DFT results

Calculations on gaseous C(OH)2 (name: dihydroxocarbon) with ωB97M-V//ωB97X-D3(BJ) yield a contribution of oxygen 2p atomic orbitals to the molecular orbital holding the excess electron in the dissociated anion of 38 %, a contribution of carbon 2p atomic orbitals to the molecular orbital holding the excess electron in the dissociated anion of 23 %, a contribution of carbon 2s atomic orbitals to the molecular orbital holding the excess electron in the dissociated anion of 20 %, a proportion of the fragmented anion's extra-electron orbital not accounted for by shells occupied in the isolated atoms of 19 % and an RMS orbital radius r<sub>rms</sub> of the additional electron in the fragmented negative ion of 1.7 angstrom. Calculations on gaseous BMe3(OH2) (name: aquatrimethylboron) with ωB97M-V//ωB97X-D3(BJ) (remark: the ion is at best metastable) yield a contribution of oxygen 2p atomic orbitals to the molecular orbital holding the excess electron in the dissociated anion of 40 %, a contribution of carbon 2p atomic orbitals to the molecular orbital holding the excess electron in the dissociated anion of 24 %, a contribution of hydrogen 1s atomic orbitals to the molecular orbital holding the excess electron in the dissociated anion of 23 %, a contribution of boron 2p atomic orbitals to the molecular orbital holding the excess electron in the dissociated anion of 5 % and an RMS orbital radius r<sub>rms</sub> of the additional electron in the fragmented negative ion of 2.0 angstrom. Calculations on gaseous HCOOMe (name: methyl formate) with ωB97M-V//ωB97X-D3(BJ) (remark: the ion is at best metastable) yield a contribution of oxygen 2p atomic orbitals to the molecular orbital holding the excess electron in the dissociated anion of 84 %, a contribution of hydrogen 1s atomic orbitals to the molecular orbital holding the excess electron in the dissociated anion of 13 % and an RMS orbital radius r<sub>rms</sub> of the additional electron in the fragmented negative ion of 1.3 angstrom. With ωB97M-V//ωB97X-D3(BJ), we obtain for gaseous CF3OCF3 (name: bis(trifluoromethyl) ether) a contribution of oxygen 2p atomic orbitals to the molecular orbital holding the excess electron in the dissociated anion of 50 %, a contribution of fluorine 2p atomic orbitals to the molecular orbital holding the excess electron in the dissociated anion of 19 %, a contribution of carbon 2p atomic orbitals to the molecular orbital holding the excess electron in the dissociated anion of 16 %, a contribution of carbon 2s atomic orbitals to the molecular orbital holding the excess electron in the dissociated anion of 10 %, a proportion of the fragmented anion's extra-electron orbital not accounted for by shells occupied in the isolated atoms of 4 % and an RMS orbital radius r<sub>rms</sub> of the additional electron in the fragmented negative ion of 1.7 angstrom.